At the r2SCAN ΔSCF on r2SCAN+rVV10 geometries level, a surface Rh atom (bonded to 9 Rh, and to C and Mg of the adsorbate; 0.2 Å above the adsorbate-free surface's top heavy atom) beside intact adsorbed MgCp2 on clean Rh(111) (coverage 1.01 per nm²) (remark: its lab check passed, but had no case like this; partly dissociated, with a bond stretched by over 18%; at best metastable, as a reacted form is lower) shows a Rh 3d5/2 core-level binding energy (CLBE, Fermi-level reference, aligned to one measured peak) of 306.93 eV, a Rh 3d5/2 chemical shift referenced to the substrate's own Rh 3d5/2 line of -0.29 eV, a Rh 3d5/2 core-level shift excluding final-state screening, relative to the same line of the substrate of -0.43 eV and a final-state term of ΔE$_{B}$(Rh 3d5/2) relative to the substrate peak of 0.14 eV.